{"formula": "TiFe5Co3", "sg": "Imm2", "xc": "r²SCAN", "remark": "doubtful", "total magnetic moment per atom [μB/atom]": 2.0}